DFT results

## Sr3PbTe4 (space group P4/mmm), neutral strontium-on-lead antisite defect, 32-atom simulation cell, with respect to the elemental phases
hybrid DFT (HSE06) results
remark: doubtful: it includes the strain energy of another functional's geometry
E_f: -2.97 eV

## ZrCoZnIn (space group F-43m), neutral indium vacancy, 32-atom simulation cell, with respect to the elemental phases
DFT (r2SCAN) results
E_f: 0.99 eV

## La4Ni3Sb8 (space group P-4m2), neutral La vacancy (13-fold site), 30-atom cell, from the pure elements
DFT (r2SCAN) results
E_f: 4.48 eV

## Zr6InAl (space group Pm-3), neutral Al vacancy, 32-atom cell, from the pure elements
hybrid DFT (HSE06) results
remark: doubtful: it includes the strain energy of another functional's geometry
E_f: 3.88 eV

## Ti6Ge2Si (space group P31m), neutral titanium-on-germanium antisite defect, 54-atom simulation cell, with respect to the elemental phases
PET-MAD-S 1.6 (machine-learned potential) results
E_f: 3.20 eV

## ScBiRu2O6 (space group R3), neutral Ru vacancy (site 1 of 2), 30-atom cell, from the pure elements
DFT-LDA results
remark: doubtful: it includes the strain energy of another functional's geometry
E_f: -0.88 eV

## SrZn4Ge3 (space group P4/mmm), neutral zinc interstitial, 32-atom simulation cell, with respect to the elemental phases
mBEEF results
remark: doubtful: it includes the strain energy of another functional's geometry
E_f: 1.28 eV

## Ti3Ru2Sn3 (space group P-62m), neutral ruthenium-on-titanium antisite defect, 24-atom simulation cell, with respect to the elemental phases
PET-OMat-S (machine-learned potential) results
E_f: 1.51 eV

## SrMg6Ga2 (space group P4/mmm), neutral Sr vacancy, 36-atom cell, from the pure elements
DFT-LDA results
remark: doubtful: it includes the strain energy of another functional's geometry
E_f: 3.21 eV

## W3SnS7Se (space group P3m1), neutral sulfur vacancy (site 3 of 7), 36-atom simulation cell, with respect to the elemental phases
hybrid DFT (HSE06) results
remark: doubtful: it includes the strain energy of another functional's geometry
E_f: -1.33 eV

## CuIn4MnSe8 (space group R3m), neutral indium vacancy (4-fold site), 28-atom simulation cell, with respect to the elemental phases
DFT-LDA results
remark: doubtful: it includes the strain energy of another functional's geometry
E_f: 2.03 eV

## FeTeO3F (space group P21/c), neutral oxygen vacancy (site 3 of 3), 48-atom simulation cell, with respect to the elemental phases
DFT (r2SCAN) results
remark: not the ground state
E_f: 3.51 eV